[r2SCAN+rVV10//rev-vdW-DF2] the reaction chain-C6* → CCCC* + C2* on Ru(10-15), chain-C6: a chain of bare carbon atoms (remark: the same calculation in rev-vdW-DF2 missed its lab check): activation barrier from the adsorbed reactant = 0.96 eV
[rev-vdW-DF2] CH3C(CH)CH2* → CH3C(CH)CH* + H* on Al/Rh-terminated RhAl(110) (remark: this method missed its lab check): activation barrier from the adsorbed reactant = 0.57 eV
[r2SCAN+rVV10//rev-vdW-DF2] BBB* dissociation to B2* + B* at the (321) surface of molybdenum (remark: the same calculation in rev-vdW-DF2 missed its lab check): activation barrier from the adsorbed reactant = 1.24 eV
[RPBE//rev-vdW-DF2] dissociation of adsorbed Rh(CO) into Rh* and CO* on Rh(111): activation barrier from the adsorbed reactant = 0.42 eV
[RPBE//rev-vdW-DF2] elementary step BHN(C(CH3)(NCH3))(CH3)* → BN(C(CH3)(NCH3))(CH3)* + H* on the (111) surface of nickel: activation barrier from the adsorbed reactant = 0.07 eV
[optB88-vdW//rev-vdW-DF2] fragmentation of surface-bound Mo(OH)Cl into surface-bound MoCl and OH on the (001) face of beta-Mo2N terminated by molybdenum and nitrogen (remark: the same calculation in rev-vdW-DF2 missed its lab check): activation barrier from the adsorbed reactant = 1.14 eV
[RPBE//rev-vdW-DF2] fragmentation of surface-bound Ta(CH3C(CH2)(CH3)N) into adsorbed atomic tantalum and adsorbed CH3C(CH2)(CH3)N on the silicon-terminated TaSi2(10-12) facet (remark: the saddle has no imaginary mode on a rigid slab; the surface itself rearranges): activation barrier from the adsorbed reactant = 1.68 eV
[r2SCAN+rVV10//rev-vdW-DF2] elementary step CH3CNCH3* → CH3NCCH2* + H* on the Ru/Si-terminated (110) surface of RuSi in the CsCl structure type (remark: the same calculation in rev-vdW-DF2 missed its lab check): activation barrier from the adsorbed reactant = 0.85 eV
[r2SCAN+rVV10//rev-vdW-DF2] the reaction CN* → C* + N* on Ni/Si-terminated NiSi(111) (remark: the same calculation in rev-vdW-DF2 missed its lab check): activation barrier from the adsorbed reactant = 1.33 eV
[RPBE//rev-vdW-DF2] SiH3Br* dissociation to SiH2Br* + H* at the (110) surface of tungsten (remark: it probably has a faster way to split): activation barrier from the adsorbed reactant = 0.02 eV, energy of the transition state relative to the gas-phase reactant = -2.07 eV
[optB88-vdW//rev-vdW-DF2] the reaction Ti(NH3)Br* → Ti(HBr)(NH2)* on N/Ti-terminated TiN(100) (remark: the same calculation in rev-vdW-DF2 missed its lab check; a lower path, on which other bonds change too, may exist): activation barrier from the adsorbed reactant = 2.45 eV
[RPBE//rev-vdW-DF2] breakdown of surface-bound Al(CH3CH(CH3)O)(C2H5) into Al(C2H5) and CH3CH(CH3)O adsorbates on the aluminum-terminated (110) face of γ-phase TiAl: activation barrier from the adsorbed reactant = 0.64 eV